Computed values

r2SCAN predicts that the (11-20) surface of kotulskite (PdTe) (space group P63/mmc, hexagonal) (6.2 Å film) (remark: doubtful) has a density of states within about 0.2 eV of the Fermi level of 0.450 states/eV per atom.
LDA predicts that the (11-20) surface of hexagonal SrAuAg intermetallic (space group P-6m2, hexagonal) (11.8 Å film) (remark: doubtful) has a density of states within about 0.2 eV of the Fermi level of 0.268 states/eV per atom.
HSE06 gives hexagonal lutetium platinum phosphide LuPtP (space group P-6m2, hexagonal) a density of states within about 0.2 eV of the Fermi level of 0.286 states/eV per atom and a mean Fermi velocity of 7.101 10⁵ m/s.
r2SCAN+SOC predicts that the (101) surface of tetragonal V8Sn intermetallic (space group I4/mmm, tetragonal) (5.8 Å film) has a density of states within about 0.2 eV of the Fermi level of 1.295 states/eV per atom.
PBEsol predicts that a tetragonal vanadium tin oxide VSnO4(110) slab (space group I41md, tetragonal) (4.6 Å film) has a density of states within about 0.2 eV of the Fermi level of 0.216 states/eV per atom and a largest spin moment on one atom of 0.000 μB.
r2SCAN predicts that a full-Heusler HfPd2Sn(110) slab (11.5 Å film) has a density of states within about 0.2 eV of the Fermi level of 0.566 states/eV per atom.
HISS gives tetragonal Ni5GeS2 (space group I4/mmm, tetragonal) a density of states within about 0.2 eV of the Fermi level of 0.389 states/eV per atom.
vdW-DF3-opt1 predicts that the (101) surface of tetragonal YCu4Zn2 intermetallic (space group I4/mmm, tetragonal) (11.6 Å film) has a density of states within about 0.2 eV of the Fermi level of 0.508 states/eV per atom.
PBEsol predicts that orthorhombic lithium iron nitride LiFeN (space group Pmn21, orthorhombic) has a density of states within about 0.2 eV of the Fermi level of 0.374 states/eV per atom.
HSE06 predicts that an α-CV2(110) slab (3.5 Å film) has a density of states within about 0.2 eV of the Fermi level of 0.314 states/eV per atom.
r2SCAN gives the (0001) surface of RhPt3Pd3 (space group R-3) (9.0 Å film) a density of states within about 0.2 eV of the Fermi level of 1.941 states/eV per atom.
HSE06 gives the (101) surface of tetragonal NbPd2Al3 intermetallic (space group P4/mmm, tetragonal) (14.1 Å film) a density of states within about 0.2 eV of the Fermi level of 0.300 states/eV per atom.
r2SCAN+SOC predicts that tetragonal MgZr intermetallic (space group P4/nmm, tetragonal) has a density of states within about 0.2 eV of the Fermi level of 0.692 states/eV per atom and a mean Fermi velocity of 3.757 10⁵ m/s.
PBEsol predicts that monoclinic RhAuGa3 intermetallic (space group C2/m, monoclinic) has a density of states within about 0.2 eV of the Fermi level of 0.358 states/eV per atom, a shear modulus (Hill average) of 32.02 GPa, a Young's modulus (Hill average) of 87.78 GPa, a Poisson's ratio (Hill average) of 0.371, a longitudinal speed of sound in a polycrystal of 3.900 km/s and a transverse speed of sound in a polycrystal of 1.768 km/s.
HSEsol+SOC predicts that tetragonal MgAuCu2 intermetallic (space group I4/mmm, tetragonal) has a density of states within about 0.2 eV of the Fermi level of 0.243 states/eV per atom and a mean Fermi velocity of 12.93 10⁵ m/s.
HSEsol predicts that a tetragonal barium iridium boride BaIr2B2(101) slab (space group I4/mmm, tetragonal) (11.1 Å film) has a density of states within about 0.2 eV of the Fermi level of 0.329 states/eV per atom.
PBEsol gives a film, in (010) orientation, of yttrium nickel germanide Y2NiGe (about 8 Å thick (on the ordered crystal's own axes), with Fe for the outermost Ni) a density of states within about 0.2 eV of the Fermi level of 0.869 states/eV per atom, a spin polarisation near the Fermi level of -38.62 % and a largest spin moment on one atom of 1.712 μB.
HSE06 predicts that a hexagonal titanium zinc telluride Ti6ZnTe2(10-10) slab (space group P-62m, hexagonal) (12.2 Å film) has a density of states within about 0.2 eV of the Fermi level of 0.622 states/eV per atom.
PBEsol predicts that the (11-20) surface of Ti2CAs (space group R-3m) (7.9 Å film) has a density of states within about 0.2 eV of the Fermi level of 0.409 states/eV per atom.
HSE06 predicts that the (11-20) surface of W2C (space group P-31m) (5.2 Å film) has a density of states within about 0.2 eV of the Fermi level of 0.300 states/eV per atom.
HSE06 gives TiPtAuCu (space group I-4m2) (remark: doubtful: the average over energy may be far from the value at the Fermi level itself, and can even change the other way) a density of states within about 0.2 eV of the Fermi level of 0.324 states/eV per atom.
HISS predicts that monoclinic La2Rh2Zn intermetallic (space group C2/c, monoclinic) has a density of states within about 0.2 eV of the Fermi level of 0.411 states/eV per atom.
optB86b-vdW gives the (111) surface of cubic Ca2Rh intermetallic (space group Fm-3m, cubic) (15.7 Å film) a density of states within about 0.2 eV of the Fermi level of 0.831 states/eV per atom.
r2SCAN gives the (010) surface of monoclinic Ti4MoBi intermetallic (space group C2/m, monoclinic) (6.8 Å film) a density of states within about 0.2 eV of the Fermi level of 1.116 states/eV per atom.